Computed values

Crystal, Symmetry, System, expt., Theory, Remark, Result
ordered SrMo2Si1.5Ge0.5C, I4mm, -, -, rev-vdW-DF2, -, density of states within about 0.4 eV of the Fermi level 0.478 states/eV per atom
ZrMo2AlN4, P3m1, -, -, MS1, -, density of states within about 0.2 eV of the Fermi level 0.404 states/eV per atom
Sr2SiO4, I4/mmm, -, -, rMS-RPBEl, -, hole mass (harmonic mean over directions) 1.216 m_e
Al2NP, P-4m2, -, -, LDA, -, lowest optical phonon at the zone centre (negative if imaginary) 213.8 cm⁻¹
InAl2P2As, P3m1, -, -, r²SCAN, -, hole mass (harmonic mean over directions) 0.288 m_e
Sc3Bi2Se (scandium bismuth selenide), Immm, -, -, PBEsol, without LO-TO splitting, highest zone-center phonon frequency 227 cm-1
intermetallic AgAuSn4Bi6, P1, -, -, PET-MAD-S 1.6 (machine-learned potential), -, bulk modulus 37 GPa
Ti2AlN MAX phase, -, "(0001) biaxial strain, ε = -0.5%", -, r²SCAN, without LO-TO splitting, highest zone-center phonon frequency 607 cm-1
ZrSc2Pt3Pd3In3, Imm2, -, -, r²SCAN, -, lowest optical phonon at the zone centre (negative if imaginary) 24.61 cm⁻¹
intermetallic Ca3Zn, Pm-3m, fixed Ca3Mg cell, -, HISS, doubtful, mean Fermi velocity 5.619 10⁵ m/s
Sn2HfSiO6, R3, -1% biaxial strain in the (0001) plane, -, G0W0+BSE, -, energy of the lowest bright exciton 4.410 eV; refractive index at 589 nm with excitons 2.165
Ti4GeC2P, P-6m2, -, -, PBEsol, -, volume 12.6 Å³/atom
intermetallic FePd, I41/amd, "(001) biaxial strain, ε = -0.5%", "unstrained FePd (P4/mmm): ordered moment 2.9 μB (for Fe, neutron diffraction)", OFR2, -, "density of states within about 0.2 eV of the Fermi level 0.928 states/eV per atom; mean Fermi velocity 3.063 10⁵ m/s; spin polarisation near the Fermi level -71.47 %; largest spin moment on one atom 2.986 μB; energy relative to the unstrained cell 0.661 meV/atom; mean in-plane stress, positive in tension -1.221 GPa"
MoV2S6 (molybdenum vanadium sulfide), R-3, -, -, r2SCAN+rVV10, -, bulk modulus 50 GPa
ordered Cd0.4Hg0.4Zn0.2Se, R3m, "(10-10) in-plane biaxial strain of +2.4%, no out-of-plane cell relaxation", -, HSE06, -, computed band gap 0.46 eV
half-Heusler TiCoSb, F-43m, "(001) biaxial strain, ε = -0.75%", -, r²SCAN, -, computed smallest direct gap 1.954 eV